When Ba6NiCu (P-31c) is calculated with SevenNet-l3i5 (machine-learned potential) (remark: without LO-TO splitting), the highest optical phonon frequency at Γ is 126 cm-1.
We ran r²SCAN on the point defect V_Ru[0] in filled skutterudite CeRu4P12 (34-atom cell, μi = μi(pure element)) (remark: doubtful: it includes the strain energy of another functional's geometry) and found that its formation energy E_f is 5.76 eV.
We ran MACE-MPA-0 (machine-learned potential) on LaY3PtCu3 (Pmm2) and found that its polycrystalline transverse sound velocity is 1.696 km/s and its Debye temperature from elastic constants is 199.8 K.
When Cl substituting for O (site 2 of 2) in NaZnSO4F (C2/c) (1 in 16) is calculated with PBEsol, the calculated HOMO-LUMO gap is 0.517 eV.